Computed values

## gas-phase reaction Si(OCH3)3(CH2CH2CH3) + SiH3NHSiH3 → Si(OCH3)2(N(SiH3)2)(CH2CH2CH3) + CH3OH, second reactant: a molecular model of an imide bridge; surface modeled: silicon nitride
ωB97M-V//ωB97X-D3(BJ) results
remark: not checked against measurements
free enthalpy of reaction Δ<sub>r</sub>G at 400 °C and 1 bar: 35.7 kJ/mol